free-standing (001) slab of antipolar orthorhombic (Pbca) HfO₂ with 6 cation layers, O exchanged for NH on both surfaces at 2 per 52 Å² each, indexed to lattice parameters 10.0, 5.2 and 5.0 Å by r²SCAN on r²SCAN+rVV10 geometries (remark: not checked against measurements; the bare film is only metastable) => E(products) − E(reactants) per O replaced by NH when the bare slab reacts with NH₃ and liberates H₂O 0.692 eV